Q: What does r2SCAN give for Ba5Nb4O15 in P-3m1?
A: The shear modulus G is 63.1 GPa, the modulus of elasticity in tension is 161 GPa, the Poisson's ratio is 0.28, the density ρ is 6.24 g/cm^3, the bulk modulus is 121 GPa and the universal anisotropy is 0.54.

Q: What does r2SCAN give for Sr3AgSn3 in C2/m?
A: The stiffness coefficient c44 is 31.4 GPa, the stiffness coefficient c55 is 26.2 GPa, the stiffness coefficient c66 is 22.7 GPa, the stiffness coefficient c15 is 4.7 GPa, the stiffness coefficient c25 is 2.0 GPa and the stiffness coefficient c35 is 3.0 GPa.

Q: What does r2SCAN give for ScCu2Sn2 in I4/mmm?
A: The Sc 3d PDOS per atom integrated over occupied states is 1.9, the normalized first moment of the occupied Sc 3d projected density of states about EF is -1.82 eV, the Cu 3d PDOS per atom integrated over occupied states is 9.8, the normalized first moment of the occupied Cu 3d projected density of states about EF is -3.54 eV, the Sn 5s PDOS per atom integrated over occupied states is 1.4 and the normalized first moment of the occupied Sn 5s projected density of states about EF is -8.34 eV.

Task: estimate the r2SCAN result for Sc2Pt4Si3 in Cmce.
Answer: Sc-site Vzz -2.03 ×10²¹ V/m², ηQ(Sc) 0.30, Sc quadrupolar coupling constant CQ (absolute value) 10.8 MHz and Sc NQR frequency ν_NQR (highest line) 2.30 MHz

Q: What does r2SCAN give for La12Co6Bi in Im-3?
A: The log-log slope of magnetic moment versus volume is 3.73 and the bulk modulus is 38.1 GPa.

Q: What does r2SCAN + SOC give for C16H6O8Pb2 in C2/m?
A: The Eg (r2SCAN+SOC) is 2.64 eV.

Q: What does r2SCAN give for Zr2NiIr3Si4 in P-4m2?
A: The Si 3p PDOS per atom integrated over occupied states is 2.9 and the normalized first moment of the occupied Si 3p projected density of states about EF is -4.47 eV.

Q: What does r2SCAN give for ScMgAgIn in F-43m?
A: The color coordinate L* is 71, the color coordinate a* is 10, the yellowness (b*) is -1 and the chroma in the CIE L*a*b* colour space is 10.

Experiment gives MnWO4 (huebnerite, P2/c) a density of 7.25 g/cm³.
Q: What does r2SCAN+U give for MnWO4 in C2/c?
A: The energy above hull (E_hull) is 66 meV/atom and the density ρ is 7.04 g/cm^3.

Task: estimate the r2SCAN+rVV10 result for Rb5P4 in C2/m.
Answer: VB1–VB2 splitting in the spin channel of the VBM 0.55 eV

Task: estimate the r2SCAN+rVV10 result for MgPTe3 in R-3.
Answer: average electron effective mass 0.71 m0

Task: estimate the r2SCAN+U result for K5U2Cl12 in C2/m.
Answer: magnetic moment on the uranium atom 2.32 Bohr magnetons

Q: What does r2SCAN+U+rVV10 give for C12H18Co3N4O18 in P-1?
A: The hole effective mass at 8° from [01−1] is 5.8 m0 and the hole effective mass at 10° from [011] is 15 m0.

Q: What does r2SCAN give for the 99Ru Mössbauer spectrum of Sm2Ru3Ge5 in Ibam?
A: The average isomer shift relative to Ru metal is -0.45 mm/s.

Q: What does r2SCAN+rVV10 give for C24H30Cl2N2O6 in P-1?
A: The N 2p PDOS per atom integrated over occupied states is 4.1, the normalized first moment of the occupied N 2p projected density of states about the VBM is -4.94 eV, the Cl 3p PDOS per atom integrated over occupied states is 5.1 and the normalized first moment of the occupied Cl 3p projected density of states about the VBM is -2.67 eV.

Task: estimate the r2SCAN+rVV10 result for K2ThSnTe4 in P2/m.
Answer: Th–Te nearest-neighbor distance 3.11 Å, Sn–Te nearest-neighbor distance 3.19 Å and K–Te nearest-neighbor distance 3.48 Å

Q: What does r2SCAN give for Gd2O2(CN2) in P63/mmc?
A: The average electron effective mass is 6.00 m0.

Q: What does r2SCAN+rVV10 give for Ba2SrSb2 in P21/c?
A: The average QTAIM atomic volume of Ba is 33.7 Å³, the average QTAIM atomic volume of Sr is 22.7 Å³ and the average QTAIM atomic volume of Sb is 64.0 Å³.

Q: What does r2SCAN give for Sr2CaAu4Ga3 in P-4m2?
A: The Im ε_inter at ħω = 3 eV is 6.8 and the Im ε_inter at ħω = 5 eV is 5.1.

Task: estimate the r2SCAN result for La4AuIn in P21/m.
Answer: In 5s PDOS per atom integrated over occupied states 1.2, normalized first moment of the occupied In 5s projected density of states about EF -5.31 eV, In 5p PDOS per atom integrated over occupied states 2.1 and normalized first moment of the occupied In 5p projected density of states about EF -1.33 eV

Task: estimate the r2SCAN result for SrInPuO6 in P-31c.
Answer: energy above hull (E_hull) 124 meV/atom, cohesive energy 5.13 eV atom⁻¹, density ρ 6.41 g/cm^3 and ΔHf (incl. SOC) -2.479 eV atom⁻¹

Q: What does r2SCAN give for KClO2 in Cmcm?
A: The Cl–O nearest-neighbor distance is 1.57 Å and the K–O nearest-neighbor distance is 2.80 Å.

When Ta2O5 (phase not stated) is measured, the refractive index is 2.27 (at 488 nm) and the electronic permittivity is 4.84 (refractive index squared).
Task: estimate the r2SCAN shifted to the HSE06 gap result for Ta2O5 in Pmma.
Answer: long-wavelength refractive index 2.20, electronic part of the relative permittivity (εel) 4.85, n(589 nm) 2.27, long-wavelength birefringence 0.315, birefringence at 589 nm 0.368 and Vd 24

Task: estimate the r2SCAN result for ScZrN in P-6m2.
Answer: reflectance dip wavelength 460 nm and reflectivity at the dip 44 %

Task: estimate the r2SCAN result for RhTi3S6 in R-3.
Answer: real permittivity ε′ at 633 nm 2.0 and imaginary part of the dielectric function at 633 nm 13

Task: estimate the r2SCAN result for Sc3Rh3Ga8 in Immm.
Answer: calculated band gap Eg 0.00 eV

Task: estimate the r2SCAN result for Sr3Au6Sn5 in Pmmn.
Answer: ΔEf -0.58 eV atom⁻¹

Task: estimate the r2SCAN result for NiCu5 in C2/m.
Answer: ρλ figure of merit along the worst transport axis 7.90 ×10⁻¹⁶ Ω m²

Task: estimate the r2SCAN+U result for ZnV4(PO4)6 in P-1.
Answer: Zn 3d PDOS per atom integrated over occupied states 9.9, normalized first moment of the occupied Zn 3d projected density of states about the VBM -4.25 eV, V 3d PDOS per atom integrated over occupied states 2.9, normalized first moment of the occupied V 3d projected density of states about the VBM -3.61 eV, P 3p PDOS per atom integrated over occupied states 1.0 and normalized first moment of the occupied P 3p projected density of states about the VBM -6.06 eV

Q: What does r2SCAN give for Y5RuPt2 in Pbam?
A: The Im ε_inter at ħω = 0.5 eV is 75, the Im ε_inter at ħω = 0.75 eV is 45, the Im ε_inter at ħω = 1 eV is 34, the Im ε_inter at ħω = 1.25 eV is 30, the Im ε_inter at ħω = 1.5 eV is 23 and the Im ε_inter at ħω = 2 eV is 15.

Task: estimate the r2SCAN result for La3Ag4Si4 in Immm.
Answer: bulk modulus B0 87 GPa

Task: estimate the r2SCAN+rVV10 result for RbCu2ICl2 in P21/m.
Answer: calculated lowest direct bandgap 2.45 eV and bandgap calculated with spin–orbit coupling (SOC) 2.40 eV